Calculated properties

According to r2SCAN + a Boltzmann size-effect model, CsCl-type IrAl ((111) single crystal, transport along [101̄], fully diffuse surface scattering (p = 0)) (remark: not checked against measurements; its bulk resistivity comes from a calculation that missed its lab check) has a resistivity at 295 K for a film thickness of 5 nm of 25.8 μΩ-cm, a resistivity at 295 K for a film thickness of 10 nm of 16.4 μΩ-cm and a resistivity at 295 K for a film thickness of 20 nm of 10.8 μΩ-cm. According to transition-state theory on r2SCAN+rVV10, the reaction RuCp2 → C10H9Ru* + H* (by C-H scission, on the surface's metal atoms; RuCp2 = bis(cyclopentadienyl)ruthenium) at a full inhibitor layer of aniline (bound by aniline → C6H6N* + ½ H2; 4.5 per nm²), less one molecule per cell, on bare TiN(100) (1.78 nm² cell, gas at 10 Pa) (remark: not checked against measurements; an unconfirmed saddle; other bonds change too; with estimated vibrations) has a lg(k_rev/s⁻¹), T = 250 °C of 11.1.